First-principles data

MgAu2Ga (space group P63/mmc), averaged over orientations, single crystal with fully diffuse surfaces
functional: PBEsol + a Boltzmann size-effect model
remark: not checked against measurements; its bulk resistivity comes from a calculation that missed its lab check
thin-film resistivity at 295 K (5 nm thick): 26.1 μΩ cm
thin-film resistivity at 295 K (10 nm thick): 18.7 μΩ cm
thin-film resistivity at 295 K (20 nm thick): 14.6 μΩ cm
thin-film resistivity at 295 K (50 nm thick): 12.1 μΩ cm

a free-standing (111) film of 5 cation layers cut from monoclinic (P21/c) ZrO2, with 1 × (O added as a peroxide) on each face per 49 Å² cell
functional: one-shot HSE06 on r²SCAN+rVV10 orbitals and geometries
remark: this method missed its lab check; the k-mesh can miss a band edge
ionisation energy (from the bulk band edge, mean of both faces): 8.18 eV

gaseous RuF2(CO)2, name: dicarbonyldifluororuthenium
functional: ωB97M-V//ωB97X-D3(BJ)
remark: not checked against measurements
anion vertical detachment energy: 4.29 eV

fluorinated monoclinic HfO2(-111) with a surface F density of 18.3 × 10¹⁴ cm⁻², Mo atom (bonded to 6 C) of intact adsorbed Mo(CO)6, adsorbed at a surface density of 0.76 × 10¹⁴ per cm²
functional: PBEsol ΔSCF on r²SCAN+rVV10 geometries
remark: not checked against measurements; the surface is metastable, as it has a lower form; a bond of the surface opens; less sure for a transition metal in a compound
core-level Mo 3d5/2 binding-energy shift (relative to Mo bonded to 6 C in gaseous hexacarbonylmolybdenum): -0.16 eV

electron-attachment-induced NCO loss from gas-phase MgCl(NCO) giving MgCl⁻
functional: B2GP-PLYP-D3(BJ)//ωB97X-D3(BJ)
remark: not checked against measurements
thermochemical threshold energy at 0 K: 3.32 eV

gaseous ZrCl2Br2, name: dibromodichlorozirconium
functional: ωB97M-V without VV10//ωB97X-D3(BJ)
dipole moment: 0.11 D

amorphous In-Ga-Zn oxide (In:Ga:Zn = 1:3:2), O atom (bonded to 1 In and 3 Zn; 3.10 Å from the defect) at an O vacancy holding one H (charge +1; as H on metal; the missing O was bonded to 2 Ga and 1 Zn; nearest metals Ga at 1.9 Å, Zn at 1.9 Å, Ga at 2.4 Å, Ga at 3.7 Å and Zn at 3.9 Å)
functional: LAK on r²SCAN geometries
remark: such values missed their lab check; a learned potential made the glass
quadrupole coupling C_Q of ¹⁷O: -2.42 MHz

Ga2O3 with an amorphous structure, Ga atom (bonded to 4 O; 2.68 Å from the defect) at interstitial H (charge -1; as H on metal; nearest metals Ga at 1.5 Å, Ga at 2.7 Å, Ga at 2.9 Å, Ga at 3.1 Å and Ga at 3.4 Å)
functional: r²SCAN
remark: such values missed their lab check; a learned potential made the glass; usually not the lowest form at this charge
quadrupole coupling C_Q of ⁷¹Ga: 22.4 MHz
field-gradient asymmetry η: 0.65

the gas-phase reaction Ni(dmap)2 → NiH(dmap) + CH3N(CH3)CH2C(CH3)O, dmap: 1-dimethylamino-2-propoxide
functional: transition-state theory on r²SCAN-D4//ωB97M-V with Lindemann falloff
remark: the same calculation in ωB97M-V missed its lab check on main-group rates; the saddle lies below the separated products; a ground state's spin is unsure; the products need a change of spin
log10 of the rate constant in s⁻¹ (300 °C, in 100 Pa of N2): 0.2

initially clean TiN(100) with 8.4 Cl atoms added per nm², recoil ejection of Cl from the surface, PKA: outermost Cl with 1 Cl–Ti bond to the surface, E_PKA = 3.678 eV, direction: outward normal, cell: 0.71 nm², temperature: 0 K, one trajectory
functional: r²SCAN molecular dynamics
force pulling the Cl back (at 13.73 fs): 2.31 eV/Å
force pulling the Cl back (at 26.57 fs): 1.83 eV/Å
force pulling the Cl back (at 46.21 fs): 1.17 eV/Å
force pulling the Cl back (at 71.48 fs): 0.47 eV/Å

Pca21-phase ZrO2 doped with 6.25% Y and 6.25% Gd (cation-site basis) and containing 3.12% compensating O vacancies (O-site basis), stress-free, Zr28Y2Gd2O62 SQS supercell, one configuration
functional: r²SCAN
remark: not checked against measurements; a more distorted form of the stress-free polar phase is lower
lattice constant a: 5.303 Å
lattice constant b: 5.117 Å
lattice constant c: 5.172 Å

sphalerite zinc telluride, interstitial Mo atom (Mo_i), μi = μi(pure element) for every species
functional: r²SCAN+rVV10 with HSE06 band edges
remark: a lower state may be missing; not checked against measurements
formation energy with Fermi level in mid gap: 3.94 eV
most stable charge with Fermi level in mid gap: 1 e

AlMe3 adsorbed on α-cristobalite SiO2(101) with 4.9 single silanols per nm², non-dissociative adsorption, θ = 0.61 nm⁻²
functional: r²SCAN+rVV10
shortest bond from adsorbate Al to surface O: 2.01 Å
largest change in Al-C bond length on adsorption: 0.039 Å

amorphous In-Ga-Zn oxide (In:Ga:Zn = 1:1:4), In atom (bonded to 5 O at 1.97 to 2.26 Å), defect-free, quenched sample 1
functional: LAK on r²SCAN geometries
remark: such values missed their lab check, which had only other elements; a learned potential made the glass
quadrupole coupling C_Q of ¹¹⁵In: -259 MHz

ZnInGaO4 (IGZO) (space group #160), Ag substitutional on In (Ag_In)
functional: r²SCAN with HSE06 band edges
remark: a charge may not be stable
lowest stable charge: -2 e

amorphous MoO3 slab with a surface OH density of 4.1 per nm², modeling the native oxide on molybdenum, reaction Ru(dmbd)(CO)3 → Ru(dmbd)(CO)2* + CO (Ru(dmbd)(CO)3 = tricarbonyl(2,3-dimethylbutadiene)ruthenium), 10 Pa gas pressure, 1.46 nm² cell
functional: transition-state theory on optB88-vdW//r²SCAN+rVV10
remark: r2SCAN+rVV10 missed its lab check on sticking probabilities; an approximate top, which may be no true saddle; its electronic state is in doubt; one patch of a glass that a learned potential made
log10 of the reverse rate constant in s⁻¹ (250 °C): 9.1
log10 of the reaction probability per collision (250 °C): -4.7